Simulation summary

With HSE06, we obtain for rhombohedral potassium lanthanum cesium iodide (KLaCs2I6) in No. 146 a calculated bandgap of 4.63 eV.

With HSE06, we obtain for tetragonal intermetallic RuNiRh in No. 107 a calculated bandgap of 0.00 eV.

With B1WC, we obtain for monoclinic BeZn5SSe5 in No. 6 (at 1.5 GPa) a calculated bandgap of 2.68 eV.

With DSH, we obtain for chalcostibite copper antimony disulfide in No. 62 a calculated bandgap of 1.68 eV. Measurements on it find a band gap of 1.5 eV (direct, p-type).

Calculations on triclinic Ca2Si3GeO10 in No. 2 with DD-r²SCANH yield a calculated bandgap of 8.12 eV.

With HSE06, we obtain for trigonal CsGeSbI6 in No. 149 (at 1 GPa) a calculated bandgap of 2.98 eV.

Calculations on MgCuAl in Imma (at 10 GPa) with HSE06 yield a calculated bandgap of 0.00 eV.

With WC, we obtain for WMoGe4 in C2/m a calculated bandgap of 0.00 eV.

With OFR2, we obtain for hexagonal intermetallic SrMg3Pd2 in No. 191 a calculated bandgap of 0.00 eV.

Calculations on RuPt2 in Cmcm with r2SCAN yield a calculated bandgap of 0.00 eV.

With HSE06, we obtain for orthorhombic Hg4S3Se in No. 31 a calculated bandgap of 0.30 eV.

With LDA, we obtain for cubic intermetallic Sc2AgSn in No. 225 (on the lattice of Y2AgSn) a calculated bandgap of 0.00 eV.